First-principles data

Crystal & Space group & System & Functional & Remark & Result \\
\hline
Ga4PAs2Sb & I-4 & - & DFT-PBEsol & without LO-TO splitting & highest Γ-point phonon frequency 334 cm⁻¹ \\
Mg2TeSe & P4/nmm & 4 + 4 superlattice & WC & doubtful: it includes the strain energy of another functional's geometry & ΔE_f -1.03 eV per atom \\
KRbLaYTe4 & P2/m & - & hybrid DFT (HSE06) & - & minimum first-shell distance around La 3.215 Å; largest La–ligand distance in the first coordination shell 3.228 Å \\
KTlSSe & I212121 & - & HISS+SOC & - & computed VBM–CBM gap 1.86 eV \\
AlGa3N2P2 & P3m1 & in the unit cell of AlGa3N2As2 & hybrid DFT (HSE06) & doubtful: differences from other cells or methods may come from unequal k-meshes, smearings or other settings; without LO-TO splitting & highest Γ-point phonon frequency 624 cm⁻¹ \\
TiMnRu2 & P4/mmm & - & hybrid DFT (HSE06) & - & mean atomic volume 14.0 Å3/atom \\
ScPtCuIn & F-43m & - & HSE12 & - & mean atomic volume 17.0 Å3/atom \\
CsGaH4 & F-43m & - & DFT (r2SCAN) & - & mean atomic volume 20.5 Å3/atom \\
In4Ga2P3As3 & P3m1 & P = 4 GPa & PET-OMat-S (machine-learned potential) & without LO-TO splitting & highest Γ-point phonon frequency 366 cm⁻¹ \\
Mg2SSe & P-4m2 & - & HSE03 & - & computed VBM–CBM gap 3.64 eV \\
Zn2Pt5Cu & I4/mmm & - & DFT-PBEsol & - & resistivity ρ at 300 K 10.5 μΩ·cm \\
CaGa6 & P4/mmm & - & hybrid DFT (HSE06) & - & mean atomic volume 20.3 Å3/atom \\